Relaxed structures from a DFT study of W substituting for Ni at the coincidence interface of NiAl(110) with two sheets of graphene

They can include metastable forms and reference structures, such as a clean host or a free molecule. Learned potentials proposed many of the starting structures, and made any amorphous part.

A slab (Al54C80Ni53W), relaxed in r2SCAN+rVV10 with the first 58 atoms held:
188
Lattice="8.5725 0 0 0 12.1234 0 0 0 30.2" pbc="T T F"
C 2.044 1.199 9.864
C 3.47 1.199 9.864
C 6.331 1.199 9.865
C 7.757 1.199 9.866
C 1.327 2.412 9.865
C 4.187 2.412 9.863
C 5.614 2.412 9.862
C 8.474 2.412 9.865
C 2.045 3.624 9.863
C 3.47 3.624 9.86
C 6.331 3.624 9.861
C 7.756 3.624 9.864
C 1.327 4.836 9.861
C 4.188 4.836 9.86
C 5.614 4.836 9.861
C 8.475 4.836 9.862
C 2.044 6.049 9.86
C 3.47 6.049 9.861
C 6.331 6.049 9.863
C 7.757 6.049 9.862
C 1.327 7.261 9.861
C 4.188 7.262 9.86
C 5.614 7.262 9.861
C 8.475 7.261 9.862
C 2.045 8.473 9.863
C 3.47 8.473 9.86
C 6.331 8.473 9.861
C 7.756 8.473 9.864
C 1.327 9.686 9.865
C 4.187 9.686 9.863
C 5.614 9.685 9.862
C 8.474 9.686 9.865
C 2.044 10.899 9.864
C 3.47 10.899 9.864
C 6.331 10.898 9.865
C 7.757 10.898 9.866
C 1.327 12.11 9.864
C 4.188 12.11 9.863
C 5.613 12.11 9.865
C 8.475 12.11 9.866
Al 0.838 2.009 13.417
Al 3.696 2.007 13.418
Al 6.553 2.006 13.42
Al 0.839 6.049 13.422
Al 3.695 6.049 13.416
Al 6.554 6.049 13.416
Al 0.838 10.088 13.417
Al 3.696 10.09 13.418
Al 6.553 10.091 13.42
Ni 2.267 4.027 13.597
Ni 5.124 4.03 13.598
Ni 7.98 4.028 13.596
Ni 2.267 8.07 13.597
Ni 5.124 8.068 13.598
Ni 7.98 8.07 13.596
Ni 2.263 12.11 13.598
Ni 5.123 12.11 13.597
Ni 7.985 12.11 13.596
C 0.602 1.113 6.495
C 3.463 1.113 6.495
C 4.888 1.113 6.495
C 7.75 1.113 6.495
C 1.32 2.325 6.495
C 2.745 2.325 6.494
C 5.607 2.325 6.495
C 7.031 2.325 6.495
C 0.602 3.538 6.494
C 3.463 3.538 6.494
C 4.888 3.538 6.494
C 7.75 3.538 6.494
C 2.745 4.75 6.493
C 7.031 4.75 6.493
C 1.32 4.75 6.493
C 5.607 4.75 6.493
C 0.602 5.962 6.493
C 3.463 5.963 6.493
C 4.888 5.962 6.493
C 7.75 5.963 6.493
C 1.32 7.175 6.493
C 2.745 7.175 6.493
C 5.607 7.175 6.493
C 7.031 7.175 6.493
C 0.602 8.387 6.494
C 3.463 8.387 6.494
C 4.888 8.387 6.494
C 7.75 8.387 6.494
C 1.32 9.6 6.494
C 2.745 9.599 6.494
C 5.607 9.6 6.494
C 7.031 9.599 6.494
C 0.602 10.812 6.495
C 3.463 10.812 6.495
C 4.888 10.812 6.495
C 7.75 10.812 6.495
C 1.32 12.024 6.495
C 2.745 12.024 6.495
C 5.607 12.024 6.495
C 7.031 12.024 6.495
Ni 2.266 2.008 15.539
Ni 5.123 2.008 15.539
Ni 7.982 2.007 15.539
Al 0.839 4.027 15.513
Al 3.693 4.026 15.514
Al 6.553 4.027 15.51
Ni 2.267 6.047 15.529
Ni 5.122 6.048 15.53
Ni 7.983 6.048 15.53
Al 0.835 8.069 15.508
Al 3.697 8.069 15.509
Al 6.553 8.069 15.513
Ni 2.266 10.091 15.529
Ni 5.121 10.09 15.53
Ni 7.984 10.09 15.53
Al 0.839 12.112 15.515
Al 3.693 12.112 15.514
Al 6.553 12.111 15.509
Al 0.841 2.007 17.548
Al 3.691 2.008 17.547
Al 6.553 2.007 17.548
Ni 2.266 4.047 17.544
Ni 5.127 4.027 17.525
Ni 7.978 4.026 17.525
Al 0.836 6.049 17.541
Al 3.696 6.048 17.541
Al 6.553 6.048 17.53
Ni 2.266 8.069 17.508
Ni 5.12 8.068 17.534
Ni 7.986 8.07 17.534
Al 0.837 10.09 17.541
Al 3.696 10.089 17.541
Al 6.552 10.09 17.53
Ni 2.266 12.092 17.544
Ni 5.127 12.112 17.524
Ni 7.978 12.111 17.525
Al 0.815 8.069 19.548
Al 3.718 8.069 19.548
Al 6.552 0.003 19.558
Ni 2.266 2.007 19.577
Ni 5.119 2.007 19.578
Ni 7.986 2.007 19.578
Al 0.832 4.017 19.558
Al 3.701 4.018 19.558
Al 6.553 4.011 19.558
Ni 2.265 6.03 19.577
Ni 5.145 6.025 19.55
Ni 7.959 6.025 19.551
Al 6.553 8.069 19.561
Ni 2.268 10.108 19.577
Ni 5.146 10.113 19.552
Ni 7.96 10.113 19.55
Al 0.832 12.12 19.558
Al 3.701 12.121 19.558
Ni 2.267 0.005 21.568
Al 0.836 2.007 21.598
Al 3.697 2.008 21.598
Al 6.553 2.007 21.592
Ni 2.265 4.009 21.568
Ni 5.135 4.017 21.586
Ni 7.971 4.018 21.587
Al 0.787 5.979 21.59
Al 3.745 5.979 21.59
Al 6.552 6.037 21.588
Ni 5.165 8.069 21.603
Ni 7.94 8.069 21.603
Al 6.553 10.101 21.588
Al 0.787 10.159 21.59
Al 3.745 10.159 21.591
Ni 5.134 12.12 21.587
Ni 7.97 12.121 21.586
W 2.266 8.069 21.701
Ni 2.266 2.007 23.513
Ni 5.121 2.007 23.507
Ni 7.984 2.008 23.507
Ni 2.264 6.033 23.531
Ni 5.145 6.024 23.526
Ni 7.962 6.024 23.526
Ni 2.269 10.105 23.531
Ni 5.144 10.115 23.527
Ni 7.96 10.114 23.526
Al 6.553 0.011 23.714
Al 0.839 4.016 23.723
Al 3.693 4.017 23.721
Al 6.552 4.004 23.714
Al 6.553 8.069 23.74
Al 0.84 12.122 23.721
Al 3.694 12.122 23.723
Al 0.74 8.07 23.843
Al 3.793 8.069 23.843
